Calculated properties

[PBE0-D3(BJ)//ωB97X-D3(BJ)] gas-phase abstraction Al(CH3CH(CH3)O)(CH3)2 + O → Al(CH3CH(CH2)O)(CH3)2 + OH (remark: the same calculation in ωB97M-V missed its lab check on activation energies; the saddle lies below the separated products): enthalpy of activation at 298 K (triplet pathway, from separated reactants) = -149.7 kJ mol⁻¹